Computed values

r2SCAN+rVV10 predicts that CuFe<sub>2</sub>O<sub>2</sub>F<sub>4</sub> (space group P2<sub>1</sub>/c, no. 14) has a computed lowest direct bandgap of 1.33 eV.